DFT results

Q: What does rev-vdW-DF2 give for the reaction Ru(acac)2(CO)2* → Ru(CH3C(O)CC(CH3)O)(acac)(CO)2* + H* on Ru/Si-terminated CsCl-type RuSi(110) (acac: acetylacetonate) (remark: this method missed its lab check)?
A: The activation barrier from the adsorbed reactant is 0.98 eV and the energy of the transition state relative to the gas-phase reactant is -0.02 eV.

Task: estimate the RPBE//rev-vdW-DF2 result for CCHCHCCHC(C)O* → CCHCHCCHCO* + C* on Rh(211).
Answer: activation barrier from the adsorbed reactant 0.82 eV

Task: estimate the rev-vdW-DF2 result for the reaction AlBrCl2* → AlCl2* + Br* on Al/Sc-terminated Al3Sc(111) (remark: this method missed its lab check).
Answer: activation barrier from the adsorbed reactant 0.09 eV and energy of the transition state relative to the gas-phase reactant -1.87 eV

Q: What does optB88-vdW//rev-vdW-DF2 give for the reaction CH3N* → CH2N* + H* on Al/Ir-terminated IrAl(110) (remark: the same calculation in rev-vdW-DF2 missed its lab check)?
A: The activation barrier from the adsorbed reactant is 0.88 eV.

Q: What does rev-vdW-DF2 give for SiH3CH2CHCH2* → SiH2CH2CHCH2* + H* on the Si-terminated CoSi2(111) surface (remark: this method missed its lab check)?
A: The activation barrier from the adsorbed reactant is 0.52 eV and the energy of the transition state relative to the gas-phase reactant is -0.18 eV.

Q: What does RPBE//rev-vdW-DF2 give for the dissociation of CH3CH2CH2* into CH3CH2CH* and H* on Si-terminated hexagonal MoSi2(10-11)?
A: The activation barrier from the adsorbed reactant is 1.01 eV.

Task: estimate the r2SCAN+rVV10//rev-vdW-DF2 result for the dissociation of adsorbed CH3CH(CH3)CH(CH3)CH3 into adsorbed CH3CH(CH3)C(CH3)CH3 and H on Ru(10-15) (remark: the same calculation in rev-vdW-DF2 missed its lab check).
Answer: activation barrier from the adsorbed reactant 0.40 eV and energy of the transition state relative to the gas-phase reactant -0.81 eV

Task: estimate the rev-vdW-DF2 result for Ta(CH3O)2(NH)(ads) → Ta(CH3O)(NH)(ads) + CH3O(ads) on ε-TaN(10-11) (N termination) (remark: this method missed its lab check; an earlier saddle may be higher).
Answer: activation barrier from the adsorbed reactant 1.19 eV

Q: What does rev-vdW-DF2 give for PH2* → PH* + H* on the Si-terminated NiSi2(111) surface (remark: this method missed its lab check)?
A: The activation barrier from the adsorbed reactant is 0.76 eV.

Q: What does optB88-vdW//rev-vdW-DF2 give for the surface reaction cyclo[CCCH2CHCCHCH2CH](ads) → cyclo[CCCH2CHCCCH2CH](ads) + H(ads) on Ir(111) (remark: the same calculation in rev-vdW-DF2 missed its lab check)?
A: The activation barrier from the adsorbed reactant is 0.70 eV.

Q: What does r2SCAN+rVV10//rev-vdW-DF2 give for the dissociation of adsorbed CH3CH2C into adsorbed CH3CHC and H on Mo(110) (remark: the same calculation in rev-vdW-DF2 missed its lab check)?
A: The activation barrier from the adsorbed reactant is 0.42 eV.

Task: estimate the rev-vdW-DF2 result for the reaction CF3C(O)CC(CF3)O* → CF2C(O)CC(CF3)O* + F* on Al-terminated θ-CuAl2(001) (remark: this method missed its lab check).
Answer: activation barrier from the adsorbed reactant 0.03 eV

Task: estimate the RPBE//rev-vdW-DF2 result for the reaction Co(CO)* → Co* + CO* on Co/Si-terminated CoSi(100) precovered with 9.4 SiCl per nm² (1.17 nm² cell) (remark: the layer rearranges into a higher form than its reference, and a lower one may exist; the barrier may be too high, as the path starts above the reactants' lowest state).
Answer: activation barrier from the adsorbed reactant 1.32 eV and reverse activation barrier from the separately adsorbed products 0.98 eV

Task: estimate the r2SCAN+rVV10//rev-vdW-DF2 result for the fragmentation of surface-bound Mo(NH)Br2 into surface-bound MoBr2 and NH on the (001) face of beta-Mo2N terminated by molybdenum and nitrogen (remark: the same calculation in rev-vdW-DF2 missed its lab check; the saddle has no imaginary mode on a rigid slab).
Answer: activation barrier from the adsorbed reactant 0.81 eV

Q: What does r2SCAN+rVV10//rev-vdW-DF2 give for the dissociation of adsorbed N(CH3)2 into adsorbed CH3NCH2 and H on W(110) (remark: the same calculation in rev-vdW-DF2 missed its lab check)?
A: The activation barrier from the adsorbed reactant is 0.49 eV.

Task: estimate the rev-vdW-DF2 result for the dissociation of adsorbed CHOH into adsorbed COH and H on Ni(111) (remark: this method missed its lab check).
Answer: activation barrier from the adsorbed reactant 0.09 eV